First-principles data

According to LAK on r²SCAN+rVV10 geometries, 2H-phase MoS2 (P63/mmc) with 6.25% substitution of N for S (dopant density 2.3×10²¹ cm⁻³) (bulk layered crystal, periodic array of neutral dopants, at the undoped r2SCAN+rVV10 lattice, no spin-orbit coupling) (remark: not checked against measurements; its carriers are neither clearly free nor bound) has a host-core-aligned shift of the conduction band minimum (CBM) with doping of 0.130 eV, a conduction-band-edge spectral weight after doping of 87 % and a percentage contribution of nitrogen to the conduction band minimum (CBM) of 0.7 %.

According to LAK on r²SCAN geometries, 3C-SiC (F-43m) with N on 6.25% of the Si sites (3.0×10²¹ cm⁻³) (periodic array of neutral dopants, at the undoped r2SCAN lattice, site symmetry 3m, no spin-orbit coupling) (remark: not checked against measurements) has a host-core-aligned shift of the conduction band minimum (CBM) with doping of 0.243 eV, a conduction-band-edge spectral weight after doping of 83 %, a percentage contribution of nitrogen to the conduction band minimum (CBM) of 2.8 % and a spin splitting at the bottom of the conduction band (E_minority − E_majority) of -0.045 eV.

According to HSE06 on r²SCAN geometries, heavily Al-doped 4H-SiC (P6_3mc) with 2.08% substitution on the C sublattice (1.0×10²¹ cm⁻³) (periodic array of neutral dopants, site beside 4 Si (hexagonal), at the undoped r2SCAN lattice, site symmetry 3m, no spin-orbit coupling) (remark: not checked against measurements; another form is close in energy, and other methods may prefer it) has a host-core-aligned shift of the conduction band minimum (CBM) with doping of -0.009 eV, a conduction-band-edge spectral weight after doping of 96 %, a percentage contribution of aluminum to the conduction band minimum (CBM) of 1.9 % and a spin splitting at the bottom of the conduction band (E_minority − E_majority) of 0.012 eV.

According to HSE06 on r²SCAN geometries, InGaZnO4 (R3m) with Sb on 25% of the Zn sites (3.1×10²¹ cm⁻³) (crystal with Ga and Zn in separate layers, periodic array of neutral dopants, at the undoped r2SCAN lattice, site symmetry m, no spin-orbit coupling) (remark: not checked against measurements) has a host-core-aligned shift of the conduction band minimum (CBM) with doping of 0.627 eV, a conduction-band-edge spectral weight after doping of 52 % and a percentage contribution of antimony to the conduction band minimum (CBM) of 15 %.

According to DFT-r2SCAN, R3m-phase InGaZnO4 doped on the O site at Se/(Se + O) = 2.78 at.% (1.4×10²¹ Se atoms/cm³) (crystal with Ga and Zn in separate layers, periodic array of neutral dopants, site beside 1 Ga and 3 Zn, at the undoped r2SCAN lattice, site symmetry m, no spin-orbit coupling) (remark: not checked against measurements; another form is close in energy, and other methods may prefer it) has a host-core-aligned shift of the conduction band minimum (CBM) with doping of 0.082 eV, a conduction-band-edge spectral weight after doping of 96 % and a percentage contribution of selenium to the conduction band minimum (CBM) of 1.3 %.

At the DFT-r2SCAN level, Ga-substituted 3C-SiC (F-43m) at a doping level of 3.0×10²¹ atoms/cm³ (6.25% of C lattice positions) (periodic array of neutral dopants, at the undoped r2SCAN lattice, no spin-orbit coupling) (remark: not checked against measurements; its carriers are neither clearly free nor bound) shows a host-core-aligned shift of the conduction band minimum (CBM) with doping of 0.069 eV, a conduction-band-edge spectral weight after doping of 95 % and a percentage contribution of gallium to the conduction band minimum (CBM) of 5.5 %.

According to TASK on r²SCAN geometries, R3m-phase InGaZnO4 doped on the Zn site at Ge/(Ge + Zn) = 25 at.% (3.1×10²¹ Ge atoms/cm³) (crystal with Ga and Zn in separate layers, periodic array of neutral dopants, at the undoped r2SCAN lattice, no spin-orbit coupling) (remark: not checked against measurements) has a host-core-aligned shift of the conduction band minimum (CBM) with doping of -0.561 eV, a conduction-band-edge spectral weight after doping of 92 % and a percentage contribution of germanium to the conduction band minimum (CBM) of 6.2 %.

According to LAK on r²SCAN geometries, 3C-SiC (F-43m) at a substitutional B doping level of 4.5×10²⁰/cm³ (0.926% of C sites) (periodic array of neutral dopants, at the undoped r2SCAN lattice, no spin-orbit coupling) (remark: not checked against measurements; its carriers are neither clearly free nor bound) has a host-core-aligned shift of the conduction band minimum (CBM) with doping of 0.020 eV, a conduction-band-edge spectral weight after doping of 100 %, a percentage contribution of boron to the conduction band minimum (CBM) of 0.3 % and a spin splitting at the bottom of the conduction band (E_minority − E_majority) of 0.000 eV.